## La2Y2Hf3 (Amm2, #38)
r²SCAN+SOC results
remark: doubtful: it includes the strain energy of another functional's geometry
E_mix (ref. Y4Hf3 and La4Hf3, both I4/mmm): 18.99 meV/atom